Computed values

1. Nb6MoFe (space group I4/mmm): r²SCAN largest spin moment within a sphere 2.14 μB
2. SrCa2Fe6As6 (space group C2/m): r²SCAN largest spin moment within a sphere 2.82 μB, best other order less best altermagnet -72 meV per magnetic atom
3. MnTeO3 (space group Pnma): r2SCAN+U largest spin moment within a sphere 4.26 μB, mean spin splitting in the top 1 eV of filled states 0.020 eV, mean spin splitting in the bottom 1 eV of empty states 0.046 eV, best other order less best altermagnet 2.9 meV per magnetic atom
4. Sc4CoPt2 (space group R-3m): r²SCAN largest spin moment within a sphere 1.27 μB
5. Ba2MnPuS5 (space group Cmc2_1): r2SCAN+rVV10 largest spin moment within a sphere 4.04 μB, best other order less best altermagnet -1.8 meV per magnetic atom
6. GdTeCl (space group P4/nmm): r2SCAN+rVV10 largest spin moment within a sphere 7.02 μB
7. SrNi2Rh3 (space group P6/mmm): r²SCAN largest spin moment within a sphere 0.27 μB
8. Rb4U3NbO12 (space group Im-3m): r2SCAN+U largest spin moment within a sphere 0.92 μB
9. cubic perovskite KMnF3 (space group Pm-3m): r2SCAN+U largest spin moment within a sphere 4.23 μB [experimental value: ordered moment = 5.1 μB (perovskite, for Mn, neutron diffraction)]
10. Na2Pd2USe4 (space group C2/m): r²SCAN largest spin moment within a sphere 1.61 μB
11. BiNi2SnO6 (space group R3): r2SCAN+U largest spin moment within a sphere 1.70 μB
12. Zr6InGa3 (space group Cmcm): r²SCAN largest spin moment within a sphere 0.56 μB